Calculated properties

| Crystal | Symmetry | Case | Theory | Remark | Result |
|---|---|---|---|---|---|
| praseodymium iron germanide (PrFe2Ge2) | I4/mmm, No. 139 | +1.12% [100]/[001] shear strain | GGA-PBEsol | doubtful | near-Fermi-level density of states (DOS, window half-width ≈ 0.2 eV) 1.412 states/eV per atom; spin polarisation near the Fermi level 60.95 %; largest local spin magnetic moment μ_spin 1.882 Bohr magnetons; elastic strain energy 0.464 meV atom⁻¹ |
| ZrTi2Si2Ge | Cmmm, No. 65 | -0.75% strain applied along the [100] axis | rSCAN | - | near-Fermi-level density of states (DOS, window half-width ≈ 0.2 eV) 0.504 states/eV per atom; elastic strain energy 0.462 meV atom⁻¹; axial stress under uniaxial loading (tensile positive) -1.298 GPa |
| Pt2NiCuAl5 intermetallic | P3m1, No. 156 | under 1.5 GPa pressure | GGA-PBE | - | near-Fermi-level density of states (DOS, window half-width ≈ 0.2 eV) 0.520 states/eV per atom |
| Pt2Pd3Ge2Si3 | P3m1, No. 156 | under 5 GPa pressure | LAK | - | near-Fermi-level density of states (DOS, window half-width ≈ 0.2 eV) 0.376 states/eV per atom |